DFT results

| Formula | Space group | Theory | Theoretical free-ion effective moment per f ion at 300 K [μB] |
|---|---|---|---|
| filled skutterudite Co4YbP12 | - | the free ion's multiplets | 0.00 |
| BaEu2PtO5 | P4/mbm | the free ion's multiplets | 3.1 |
| orthorhombic HfYbO3 | Pnma | the free ion's multiplets | 0.00 |
| monoclinic Al2SmLa3 | P2_1/m | the free ion's multiplets | 1.6 |
| tetragonal NbEuNaKO5 | P4/nmm | the free ion's multiplets | 3.1 |
| M-TaYbO4 | - | the free ion's multiplets | 4.5 |
| LiNdS2 | Pm | the free ion's multiplets | 3.7 |
| EuSO4 | I-42m | the free ion's multiplets | 7.9 |
| orthorhombic SnPdEu | Pnma | the free ion's multiplets | 7.9 |
| trigonal Eu2CH2 | P-3m1 | the free ion's multiplets | 3.1 |
| rhombohedral TlMg3Sm2 | R-3m | the free ion's multiplets | 1.6 |
| rhombohedral EuRbAs2O7 | R3m | the free ion's multiplets | 3.1 |
| rhombohedral YbBr3 | R-3 | the free ion's multiplets | 4.5 |
| KYbMg2O4 | P4/mmm | the free ion's multiplets | 4.5 |
| tetragonal CePbBa2O6 | I4/m | the free ion's multiplets | 0.00 |
| tetragonal RuSmSi | P4/nmm | the free ion's multiplets | 1.6 |
| hexagonal InTm2 | P6_3/mmc | the free ion's multiplets | 7.6 |
| orthorhombic U4As3N4 | Amm2 | the free ion's multiplets | 3.7 |
| trigonal In3AgSm2 | P3m1 | the free ion's multiplets | 1.6 |
| orthorhombic AcEuO3 | Pnma | the free ion's multiplets | 3.1 |
| orthorhombic Cm2Mn2Ga | Immm | the free ion's multiplets | 7.7 |
| tetragonal EuNa5O4 | P-42m | the free ion's multiplets | 3.1 |
| SmTlPb2 | P4/mmm | the free ion's multiplets | 1.6 |
| monoclinic YbNaSi2O6 | C2/c | the free ion's multiplets | 4.5 |
| TmWIr6 | P4/mmm | the free ion's multiplets | 7.6 |
| CeB6 | Pm-3m | the free ion's multiplets | 2.6 |
| Eu2WO2N2 | I4/mmm | the free ion's multiplets | 7.9 |
| zircon-type EuAsO4 | - | the free ion's multiplets | 3.1 |
| tetragonal AlNd2O3N | I4mm | the free ion's multiplets | 3.7 |
| A-type Eu2O3 | P-3m1 | the free ion's multiplets | 3.1 |
| LiYbO2 | I41/amd | the free ion's multiplets | 4.5 |
| rhombohedral Ni7Yb2 | R-3m | the free ion's multiplets | 4.5 |